Calculated properties

PBEsol gives B1 hafnium nitride a bulk modulus of 294 GPa. In experiments on it, the bulk modulus is 306 GPa (rock salt).
PET-OMAD-S (machine-learned potential) gives MgHg2Te3 [P3m1] (remark: without LO-TO splitting) a top optical phonon of 242 cm-1.
PBE gives tetragonal lithium indium oxide [I4_1/amd] a theoretical smallest direct gap of 2.618 eV.
r²SCAN gives rhombohedral AlVC2 [R-3m] a theoretical band gap of 0.00 eV.